Computed values

Crystal, Space group, Case, Theory, Formation energy [eV/atom]
LaCuSiTe4, Ama2, -, r2SCAN+rVV10, -0.71
nickel metavanadate, "P-1, No. 2", -, r2SCAN+U, -2.11
Zr5Bi2As, "I4/mcm, No. 140", non-spin-polarized, r2SCAN+rVV10, -0.66
SrCu3, "P-3, No. 147", -, DFT (r2SCAN), 0.05
Ta2Te5, "P21/m, No. 11", -, r2SCAN+rVV10, -0.36
Ti3CrC, P4/nmm, -, DFT (r2SCAN), -0.37
ScMnInBi3, "R3m, No. 160", -, r2SCAN+rVV10, -0.15
CaBeB4O8, P21, -, DFT (r2SCAN), -2.77